Simulation summary

ordered CdSe0.5S0.5 (space group No. 8) / PBE (remark: doubtful: it includes the strain energy of another functional's geometry) / enthalpy of mixing ΔH_mix from the P63mc end members CdSe and CdS 6.451 meV atom⁻¹